N12 run on half-Heusler HfIrBi (F-43m) finished: bulk modulus B0 = 148 GPa
DFT-PBEsol run on TaV2W3 (Amm2) finished: bulk modulus B0 = 256 GPa